Simulation summary

Formula, Space group, Case, Functional, Remark, Result
bare Cu2O(111), -, "surface Cu atom (bonded to O, and to C of the adsorbate; 0.6 Å below the adsorbate-free surface's top heavy atom) beside reacted Hf(MeCp)2Me(OMe) (split into C13H17HfO (on O) and CH3 (on Cu)), coverage 0.81 per nm²", r2SCAN on r2SCAN+rVV10 geometries, "another termination may be more stable; the surface is metastable, as it has a lower form; includes a rearrangement of the slab; other products may be lower", "Bader charge of Cu (ground state) 0.35 e; Bader charge of Cu (with the core hole, counting its charge) 0.90 e"
aqueous-phase reaction of H2O2 with the zirconium silicate model cluster Zr(OH)3–OSi(OH)3 that breaks the Zr–O bond but preserves the O–O bond, -, "3 further explicit waters, etchant at 1 mol/L, a path on which the metal first binds the new group", ωB97M-V/C-PCM//B3LYP-D4, "this method missed its lab check; includes the metal's uptake of water; the metal may hold too few waters; forms with a further bridge, which can be much lower, were left out", "Gibbs energy of the third intermediate relative to the separated reactants (with the bond whole and a new group other than water on the metal, 25 °C) -77.6 kJ/mol; Gibbs energy of the fourth transition state relative to the separated reactants (2 H transfers, 25 °C) -29.1 kJ/mol; Gibbs energy of the fourth intermediate relative to the separated reactants (with the bond whole and a new group other than water on the metal, 25 °C) -34.8 kJ/mol; Gibbs energy of the fifth transition state relative to the separated reactants (Zr-O breaks, 25 °C) -12.2 kJ/mol; Gibbs energy of the product complex relative to the separated reactants (25 °C) -35.2 kJ/mol"
reactant-complex minimum on the gas-phase potential energy surface for the oxidative addition Pt(CH3)2 + SiHCl3 → PtH(SiCl3)(CH3)2, -, singlet, ωB97X-D3(BJ), -, Si-H distance (bond that the reaction breaks) 1.47 Å; Si-H Mayer bond order (bond that the reaction breaks) 0.93; Pt-Si distance (bond that the reaction forms) 2.42 Å; Pt-Si Mayer bond order (bond that the reaction forms) 0.58; Pt-H distance (bond that the reaction forms) 2.96 Å; Pt-H Mayer bond order (bond that the reaction forms) 0.00
CH2 on Rh(111) precovered with C5HF6O2 (hfac) at 1.3 per nm², -, "1.57 nm² cell, hfac: hexafluoroacetylacetonate", optB88-vdW//rev-vdW-DF2, the same calculation in rev-vdW-DF2 missed its lab check on clean surfaces; the clean surface's cell may differ in width, change in adsorption energy from the clean surface (positive if weaker) -0.03 eV
"N-substituted Si3Ge (P-4m2, 1.56% of Ge atoms replaced, dopant density 1.9×10²⁰ cm⁻³)", -, "ordered alloy, periodic array of neutral dopants, at the undoped r2SCAN lattice, site symmetry m, no spin-orbit coupling", LAK on r2SCAN geometries, "not checked against measurements; another form is close in energy, and other methods may prefer it", magnetic moment per dopant 1 μB; magnetic moment on N 0.06 μB; magnetic moment on N's neighbors 0.26 μB
Ir(hfac)(CO)2 adsorbed on Ir(211) precovered with 5.5 O per nm², -, "1.82 nm² cell, hfac: hexafluoroacetylacetonate", rev-vdW-DF2, "the layer rearranges into a higher form than its reference, and a lower one may exist; the search may have missed a lower arrangement of the layer", Ir-O bond length within the adsorbate 2.10 Å; longest C-F bond length within the adsorbate 1.37 Å
trinickel aluminide, Pm-3m, V_Al–Br complex, DFT-r2SCAN, "not checked against measurements; run without spin, though r2SCAN would give the crystal moments; the small cell strains the interstitial, raising its energy", log10 of the vacancies per host atom needed to trap half of the Br (100 °C) -73.4; log10 of the vacancies per host atom needed to trap half of the Br (400 °C) -41.2; log10 of the vacancies per host atom needed to trap half of the Br (800 °C) -26.4
gas-phase conversion of Si(CH3)2(OH)2 to Si(CH3)(OH)3 via protonolysis by H2O with release of CH4, -, -, ωB97X-D3(BJ), -, "activation entropy at 298 K and 1 bar (from separated reactants, singlet path) -172.1 J/(mol K); zero-point contribution to the activation enthalpy (from separated reactants, singlet path) 4.5 kJ/mol"
SiO2/Si3N4, -, "Si atom (bonded to 2 O at 1.61 to 1.64 Å, 1 N at 1.70 Å and 1 Si at 2.42 Å; 1.3 Å from the defect's centre; 0.1 Å into the amorphous Si3N4 from the interface) at an O vacancy (charge -1; spin moment 1 μB; 0.3 Å into the amorphous Si3N4 from the interface) in a stack", DFT-HSE06, one small model of the interface; the carrier is trapped on other atoms nearby, intrinsic-atomic-orbital (IAO) charge of Si (ground state) 1.35 e
zinc blende gallium arsenide, F-43m, "gallium-site vacancy adjacent to tin substituting for gallium, net spin 2 μB at charge 0 and 1 μB at charge -1", DFT-r2SCAN, "the carrier changes its orbital on the way; depends on the cell's size; from an extrapolated curve; such barriers missed their lab check, and real ones can be far lower", classical capture barrier from the configuration-coordinate curves (electron capture at charge 0) 1.10 eV; classical capture barrier from the configuration-coordinate curves (hole capture at charge -1) 0.06 eV
ScAl, Pm-3m, "vacancy-assisted germanium migration, on Al's site, paired with a vacancy of Al", DFT-r2SCAN, "not checked against measurements; the whole cell distorts, so it may depend on the cell's size; an upper bound; activation energies built on it missed their lab check", migration barrier (in all three dimensions) 2.81 eV; top of the highest hop in which the guest moves (above the lowest guest-vacancy pair) 2.16 eV
perovskite BaTiO3 containing 1 Ba vacancy and 2 interstitial H per 8 formula units, -, "lowest arrangement found, stress-free, space group P1, pseudocubic axes a ≤ b ≤ c", DFT (LDA), "the same calculation in r2SCAN+rVV10 missed its lab check; the cell is polar, so this may be a frozen ferroelectric's response", soft-mode share of the ionic permittivity along b 0.27; soft-mode share of the ionic permittivity along c 0.16
CH3CCHCCH on the Al-terminated (10-11) surface of Ni2Al3, -, -, rev-vdW-DF2, -, shortest bond from adsorbate C to surface Al 2.00 Å; longest C-C bond length within the adsorbate 1.53 Å
"thermal ALD of CuAl on Al/Cu-terminated η2-CuAl(001) (axes b < c < a) from [Cu(iPr-amd)]2, then Al(CH3)3", -, "doses: 10 Pa for 2 s then 100 Pa for 10 s, with 5 s purges, iPr-amd: N,N'-diisopropylacetamidinate", a mean-field microkinetic model on RPBE//rev-vdW-DF2 (worse than guessing on published processes), "this model missed its lab check; growth from the precursor alone may be false; the precursor already loosens a ligand as it lands; the model has no sink for the precursor's carbon, so any that stays limits growth; saturation is unsure, as dense layers rebuild the surface; no growth of CuAl, with solid C favoured; that may be false, as this functional puts deposition too far uphill; the co-reactant alone keeps depositing its own metal", net Al growth per cycle (300 °C) 0.28 atoms/nm²; net Cu growth per cycle (300 °C) 0.00 atoms/nm²
Zn2SnO4 (P4122) with Cl on 6.25% of the O sites (3.1×10²¹ cm⁻³), -, "periodic array of neutral dopants, site beside 3 Zn and 1 Sn, at the undoped r2SCAN lattice, no spin-orbit coupling", DFT-r2SCAN, not checked against measurements, number of free electrons per dopant 1
the aqueous cleavage of the Si-H bond of Si(OH)3-H by water (helped by NH3), -, "3 further explicit waters, etchant at 1 mol/L, associative path", PBE0-D3(BJ)/SMD//B3LYP-D4, this method missed its lab check, Gibbs energy of the product complex relative to the separated reactants (25 °C) -57.2 kJ/mol